| Formula | Symmetry | Method | Remark | Result |
|---|---|---|---|---|
| HfAu₅ intermetallic | Cmmm | r2SCAN | - | plasma frequency 5.20 eV; rms Fermi velocity 6.78 ×10⁵ m/s; resistivity times mean free path 12.8 ×10⁻¹⁶ Ω m²; lowest plasma frequency 4.28 eV; highest plasma frequency 6.14 eV; resistivity times mean free path along best axis 9.39 ×10⁻¹⁶ Ω m² |
| Li₂WSi₂O₇ | P1̄ | r²SCAN+U | - | energy above hull 65 meV/atom; density 4.59 g/cm³ |
| francium copper molybdenum chloride (Fr₂CuMoCl₆) | Fm3̄m | r²SCAN+U+rVV10 | - | field gradient Vzz (Fr) 0.00 ×10²¹ V/m²; field gradient Vzz (Cu) 0.13 ×10²¹ V/m²; field gradient's asymmetry (Cu) 0.00; quadrupole coupling size (Cu) 0.693 MHz; highest NQR line (Cu) 0.346 MHz; field gradient Vzz (Mo) 0.00 ×10²¹ V/m² |
| Rb₂As₂P | Fmmm | r²SCAN+rVV10 | - | electrons per atom (filled shells, P 3p) 3.8; band centre from the valence band top (filled shells, P 3p) -3.05 eV |
| zinc gallium oxide (ZnGa₅O₈) | F4̄3m | r2SCAN | - | electrons per atom (filled shells, O 2p) 5.0; band centre from the Fermi level (filled shells, O 2p) -7.34 eV |
| thallium mercury zinc iodide (Tl₂HgZn₂I₆) | P1̄ | r²SCAN+rVV10 | - | volume 37 Å³ per atom |
| cobalt rhodium arsenide (CoRhAs) | F4̄3m | r2SCAN | - | magnetic moment 0.0 μB per atom |
| lanthanum gallium silicide (La₃GaSi₃) | Imm2 | r2SCAN | - | shear modulus 49.1 GPa; Young's modulus 121 GPa; Poisson ratio 0.23; density 5.52 g/cm³; hydrostatic bulk modulus 74.5 GPa; universal anisotropy index 0.36 |
| CeIr₃ intermetallic | R3̄m | r2SCAN | - | mean Bader basin volume (Ce) 17.9 Å³; mean Bader basin volume (Ir) 17.7 Å³ |
| ZrCuAgZn intermetallic | F4̄3m | r2SCAN | - | states at the Fermi level per eV per atom of its element (Zr 4d) 0.98; states at the Fermi level per eV per atom of its element (Cu 3d) 0.076; states at the Fermi level per eV per atom of its element (Ag 4d) 0.097; states at the Fermi level per eV per atom of its element (Zn 3d) 0.014 |
| Li₄Nb₃V₃Sb₂O₁₆ | Cm | r²SCAN+U | - | energy above hull 134 meV/atom; density 4.78 g/cm³; formation energy with spin-orbit coupling -2.397 eV/atom |
| barium niobium fluoride (BaNbF₆) | C2/m | r2SCAN | - | formation energy -3.7 eV per atom |
| HfPdAu₂ intermetallic | Pmmn | r2SCAN | - | unscreened plasma energy of free electrons 4.54 eV; least unscreened plasma energy over polarisations 3.52 eV; lowest plasmon 11.11 eV; sunlight absorbed by an opaque piece 47 %; daylight through a 10 nm film 34 %; width of hyperbolic range 0.00 eV |
| platinum selenide (Pt₃Se₄) | R3̄m | r²SCAN+rVV10 | - | states at the Fermi level per eV per atom of its element (Pt 5d) 0.22; states at the Fermi level per eV per atom of its element (Se 4p) 0.33 |
| Mg₃RuGa₂ intermetallic | Immm | r2SCAN | metallic, and in good metals electrons carry most of the heat | bulk over shear modulus 1.95; longitudinal sound speed 5.16 km/s; transverse sound speed 2.85 km/s; mean sound speed 3.17 km/s; Debye temperature 362 K; minimum lattice thermal conductivity 0.89 W/(m K) |
| potassium cerium hafnium selenide (K₄Ce₃HfSe₈) | R3̄m | r²SCAN+rVV10 | - | volume 29 Å³ per atom |